DFT results

compound  theory  remark  result
Pnma SrRuO3(010) on Cm InGa3N4(010) [wurtzite (11-20)]  r2SCAN+rVV10 with HSE06 band edges  this method failed a lab check: a barrier's change between two metals on one substrate  Schottky barrier height for electrons 0.82 eV; Schottky barrier height for holes 1.37 eV
RhO2 on α-Ga2O3(11-20)  DFT (r2SCAN)  -  interface energy 0.53 J/m²
interface between crystalline W3HfC4 and a-Al2O3, interfacial oxygen 2 nm⁻²  r2SCAN with HSE06 band edges  a learned potential made the glass; doubtful  Schottky barrier height for holes 3.193 eV
β-(AlxGa1−x)2O3 (x = 0.375)/β-Al1.25In0.25Ga0.5O3 heterojunction, pseudomorphic on β-Ga2O3(010)  a dielectric-dependent hybrid with spin–orbit coupling  -  Ec(β-Al1.25In0.25Ga0.5O3) - Ec(β-Al0.75Ga1.25O3) -0.011 eV; calculated Eg(β-Al0.75Ga1.25O3) 5.781 eV; calculated Eg(β-Al1.25In0.25Ga0.5O3) 5.919 eV
F-43m AlP(100) on I41/a CaZnF4(001)  r2SCAN+rVV10  -  ideal work of separation (W_sep) 2.19 J/m²; minimum interfacial distance 1.77 Å; potential step due to the interface dipole 2.44 eV
tetragonal LaOCl (001)/monoclinic Gd3BiO3 (100)  r2SCAN+rVV10 with HSE06 band edges  4f levels left out  Ev(LaOCl) - Ev(Gd3BiO3) -5.19 eV; Ec(LaOCl) - Ec(Gd3BiO3) -0.21 eV
rhombohedral AlF3 (11-20)/tetragonal BaTiO3 (110)  r2SCAN+rVV10 with HSE06 band edges  -  Ev(AlF3) - Ev(BaTiO3) -3.68 eV; Ec(AlF3) - Ec(BaTiO3) 3.78 eV
CaWO4 (001) covered by RuAl (110)  r2SCAN+rVV10 with HSE06 band edges  -  Schottky barrier height for electrons 1.38 eV